Formula & Case & Functional & Remark & Co 2p3/2 binding energy (referenced to the Fermi level, calibrated to one measured line) [eV] \\
\hline
clean Co(0001) surface & surface Co atom (bonded to 9 Co, and to O of the adsorbate; 0.1 Å above the adsorbate-free surface's top heavy atom) beside the adsorbed product of the step OMe* → H2C=O* + H* (earlier: OMe is adsorbed alone), coverage = 1.19/nm2 & PBEsol ΔSCF on r2SCAN+rVV10 geometries & its calibration, in a metal, may not carry over; the product may have lower forms; about the mean of a spin-split line & 778.23 \\
clean CoSi$_2$(111) with the surface stacking sequence Si/Co/Si & surface Co atom (bonded to H and 7 Si, and to C of the adsorbate; 0.4 Å below the adsorbate-free surface's top heavy atom) beside intact adsorbed NiCp2, coverage = 0.91/nm2 & r2SCAN ΔSCF on r2SCAN+rVV10 geometries & its lab check passed, but had no case like this; partly dissociated, with a bond stretched by over 18%; its calibration, in a metal, may not carry over & 778.45 \\